Simulation summary

- SiH4/NiSi(010), clean surface, Pnma setting (b shortest), intact molecule, surface coverage 0.89 nm^-2: vdW-DF2 (remark: the thin slab distorts; the surface is metastable, as it has a lower form; at best metastable, as a reacted form is lower in r2SCAN+rVV10) shortest bond from adsorbate Si to surface Ni 2.41 Å
- cyclo[CH(SiH2)CHCHCHCH] adsorbed on δ-phase Ni2Si(100) with Ni termination (axes b < a < c): rev-vdW-DF2 shortest Si–Ni bond length between adsorbate and surface 2.27 Å, shortest adsorbate-surface Si-Si bond length 2.83 Å, shortest H–Ni bond length between adsorbate and surface 1.66 Å, shortest C–Ni bond length between adsorbate and surface 2.08 Å, Si-H bond length of the adsorbed species 1.65 Å, Si-C bond length of the adsorbed species 1.93 Å
- SiH2I2/NiAl(110), clean surface, intact molecule, surface coverage 1.08 nm^-2: rev-vdW-DF2 (remark: partly dissociated, with a bond stretched by over 18%) shortest bond from adsorbate Si to surface Ni 2.31 Å